r²SCAN+rVV10 predicts that a surface O atom (bonded to Si, and to Si of the adsorbate; 0.9 Å below the adsorbate-free surface's top heavy atom) beside reacted SiF4 (split into F3Si (on O) and F (on Si)) on dried amorphous SiO2, with strained, exposed Si and 1.4 free OH per nm² (coverage 0.69 per nm²) (remark: one small patch, and a learned potential made the glass; the surface is metastable, as it has a lower form; other products may be lower) has a d_O-Si of 1.62 Å and a length of the O-Si bond to the adsorbed species of 1.57 Å.